Simulation summary

Within HISS, Co2AgAl2 in Cm is found to have a magnetic moment of 0.8 μB/atom.

Within r2SCAN, TiCuZnCd in Pmmm, orthorhombic is found to have a density of 7.670 g/cm³, a mean distance to the nearest neighbour of 2.733 Å, a lattice constant a of 3.345 Å, a lattice constant b of 4.324 Å, a lattice constant c of 4.329 Å and a mean distance from the Cd site to its 12 nearest neighbours of 2.843 Å.